r2SCAN+rVV10 + transition-state theory with a kT/h prefactor run on Si dangling bond with one Ge and two O back-bonds close to the interface between a SiO2 overlayer and Ge(001), 1.1 Å into the amorphous SiO2 from interface 2, total charge 0, reaction: Si• + H2 → Si-H + H (remark: one path at one site in one model; the bonds that change differ from those named; the released atom ends up bonded, not free; an end point may not be fully relaxed; the same calculation in HSE06 missed its lab check) finished: log10 of the zero-point-corrected reverse rate per second (at 125 °C) = -1.9, log10 of the zero-point-corrected reverse rate per second (at 400 °C) = 4.4
r2SCAN + transition-state theory with a kT/h prefactor run on SiO2 on Si0.75Ge0.25(001) coherently strained to Si, Si dangling bond (backed by two Si and one Ge, a centre of the Pb family) near the interface, 0.9 Å into the Si0.75Ge0.25 from interface 1, total charge 0, reaction: Si-F + H2O → Si-OH + HF (remark: one path at one site in one model; not checked against measurements) finished: log10 of the zero-point-corrected reverse rate per second (at 125 °C) = 1.9, log10 of the zero-point-corrected reverse rate per second (at 400 °C) = 6.6
HSE06 + transition-state theory with a kT/h prefactor run on silicon dangling bond back-bonded to three silicon atoms near the interface of HfO2 with Si(001), 0.6 Å into the Si from interface 1, the upper (001) face of Si against HfO2, total charge 0, reaction: Si• + NH3 → Si-NH2 + H (remark: one path at one site in one model; the bonds that change differ from those named; the released atom ends up bonded, not free; the products have a lower arrangement; not checked against measurements) finished: log10 of the zero-point-corrected reverse rate per second (at 125 °C) = 4.4, log10 of the zero-point-corrected reverse rate per second (at 400 °C) = 8.1
RPBE + transition-state theory with a kT/h prefactor run on an O vacancy near the interface of GeO2 on Ge(001), 2.1 Å into the amorphous GeO2 from interface 1, total charge 0, reaction: Ge-Ge + HF → Ge-F + H-Ge (remark: one path at one site in one model; not checked against measurements) finished: log10 of the zero-point-corrected reverse rate per second (at 125 °C) = -4.6, log10 of the zero-point-corrected reverse rate per second (at 400 °C) = 2.8
RPBE + transition-state theory with a kT/h prefactor run on a C dangling bond (backed by three Si) near the interface of SiO2 on the polar faces of 4H-SiC, 0.8 Å into the 4H-SiC from interface 2, the C face, (000-1), of 4H-SiC against SiO2, total charge 0, reaction: C-H + HCl → C-Cl + H2 (remark: one path at one site in one model; an end point may not be fully relaxed; the products have a lower arrangement; not checked against measurements) finished: log10 of the zero-point-corrected reverse rate per second (at 125 °C) = -3.0, log10 of the zero-point-corrected reverse rate per second (at 400 °C) = 3.7
HISS + transition-state theory with a kT/h prefactor run on trivalent silicon defect bonded to three oxygen atoms near the SiO2/Si(001) interface in model 3, 3.6 Å into the amorphous SiO2 from interface 2, total charge 0, reaction: Si-H + NH3 → Si-NH2 + H2 (remark: one path at one site in one model; an end point may not be fully relaxed; the products have a lower arrangement; not checked against measurements) finished: log10 of the zero-point-corrected reverse rate per second (at 125 °C) = -10.2, log10 of the zero-point-corrected reverse rate per second (at 400 °C) = -0.5
HISS + transition-state theory with a kT/h prefactor run on In DB (neighbors: 2 P, 1 O) near the HfO2/InP(001) interface (In-terminated InP), 0.9 Å into the InP from interface 2, the lower cation-terminated (001) face of InP against HfO2, total charge +1, reaction: In-H → bare In + H in a nearby bond (remark: one path at one site in one model; an end point may not be fully relaxed; more than one step, with one saddle converged; the products have a lower arrangement; not checked against measurements) finished: log10 of the zero-point-corrected reverse rate per second (at 125 °C) = 6.4, log10 of the zero-point-corrected reverse rate per second (at 400 °C) = 9.3
LC-ωPBE + transition-state theory with a kT/h prefactor run on Ge_2Si≡Ge• near SiO2 on relaxed Si0.25Ge0.75(001), 0.5 Å into the Si0.25Ge0.75 from interface 2, total charge 0, reaction: Ge• + HCl → Ge-Cl + H (remark: one path at one site in one model; the released atom ends up bonded, not free; an end point may not be fully relaxed; more than one step, with one saddle converged; not checked against measurements) finished: log10 of the zero-point-corrected reverse rate per second (at 125 °C) = -6.3, log10 of the zero-point-corrected reverse rate per second (at 400 °C) = 1.8